Compound	Symmetry	Case	experiment	Functional	Result
Ga3AlSb4	Pm	-	-	DFT-PBE	a-axis lattice constant 10.47 Å; lattice parameter b 4.393 Å; unit-cell parameter c 10.48 Å
ilmenite-type zinc metastannate	-	zinc-site gallium, substituted fraction x = 1/8	-	DFT-PBEsol	a-axis lattice constant 5.329 Å; unit-cell parameter c 14.03 Å; ⟨d⟩ from the doped site to its 6 NNs 2.060 Å; change in average atomic volume 0.460 %
Ti2SiGe	C2/m	+2.4% biaxial strain in the (001) plane, indexed on the ordered cell	-	DFT-PBE	a-axis lattice constant 4.545 Å; lattice parameter b 3.767 Å; unit-cell parameter c 7.442 Å
Ge2SbGaTe5	P3m1	antimony-site silicon, substituted fraction x = 1/4	-	rev-vdW-DF2	a-axis lattice constant 4.168 Å; unit-cell parameter c 16.76 Å; ⟨d⟩ from the doped site to its 6 NNs 2.953 Å; change in average atomic volume -1.305 %
Mn3Co3Sn2	Amm2	-	-	DFT-PBE	a-axis lattice constant 4.325 Å; lattice parameter b 5.534 Å; unit-cell parameter c 9.249 Å
Sn3GeTe4	Cm	tellurium-site arsenic (site 2 of 3), +1.2% (10-10) biaxial strain ({211} of the parent cubic lattice), 6.25% As-doped	-	DFT-PBEsol	a-axis lattice constant 8.738 Å; lattice parameter b 8.865 Å; unit-cell parameter c 6.220 Å; ⟨d⟩ from the doped site to its 6 NNs 2.947 Å; change in average atomic volume -1.020 %
WTi3Si4	Pmm2	-	-	DFT-PBE	a-axis lattice constant 2.992 Å; lattice parameter b 8.170 Å; unit-cell parameter c 4.881 Å
In4Al4P4Sb3As	R3m	indium-site lead (next to 3 P and 1 Sb), substituted fraction x = 1/8	-	DFT-PBE	a-axis lattice constant 8.589 Å; unit-cell parameter c 20.86 Å; ⟨d⟩ from the doped site to its 4 NNs 2.788 Å; change in average atomic volume 1.505 %
Al5P4As	R3m	Se substituting for As, 1 in 4	-	DFT (LDA)	a-axis lattice constant 3.876 Å; unit-cell parameter c 47.34 Å; ⟨d⟩ from the doped site to its 4 NNs 2.501 Å; change in average atomic volume -0.330 %
SnSi5	P2/m	tin-site antimony, substituted fraction x = 1/4	-	DFT-PBE	a-axis lattice constant 5.627 Å; lattice parameter b 4.007 Å; unit-cell parameter c 11.97 Å; ⟨d⟩ from the doped site to its 4 NNs 2.657 Å; change in average atomic volume -0.467 %
BaCl2 (barium chloride)	-	(001) slab, approximately 9 Å thick	-	DFT-PBEsol	a-axis lattice constant 4.686 Å; lattice parameter b 7.781 Å; average nearest-neighbour interatomic distance 3.025 Å; thickness t measured between outermost atomic centres 7.940 Å
Ag5HgSn2	Pm	tin-site cadmium (site 1 of 2), substituted fraction x = 1/8	-	DFT-r2SCAN	a-axis lattice constant 5.332 Å; lattice parameter b 4.828 Å; unit-cell parameter c 6.065 Å; ⟨d⟩ from the doped site to its 12 NNs 2.993 Å; change in average atomic volume -0.855 %
TiNiSi4	R-3m	nickel-site aluminum, substituted fraction x = 1/4	-	DFT-PBEsol	a-axis lattice constant 3.669 Å; unit-cell parameter c 23.15 Å; ⟨d⟩ from the doped site to its 8 NNs 2.477 Å; change in average atomic volume 3.754 %
Th	Fm-3m	-	a = 5.088 Å (fcc, 293 K), density = 11.7 g/cm³ (fcc, 293 K)	DFT-r2SCAN	a-axis lattice constant 5.040 Å; volumetric mass density 12.04 g cm⁻³; average nearest-neighbour interatomic distance 3.564 Å; average distance from Th to its 12 nearest neighbors 3.564 Å
WMo	C2/m	-	-	DFT-r2SCAN	a-axis lattice constant 9.992 Å; lattice parameter b 3.160 Å; unit-cell parameter c 8.940 Å; volumetric mass density 14.72 g cm⁻³; average nearest-neighbour interatomic distance 2.734 Å; lattice angle β of the conventional cell 116.6 deg
WZrSb2Cl2	P-6m2	Se substituting for Cl, 25% Se	-	rev-vdW-DF2	a-axis lattice constant 3.357 Å; unit-cell parameter c 14.28 Å; ⟨d⟩ from the doped site to its 3 NNs 2.609 Å; change in average atomic volume 1.565 %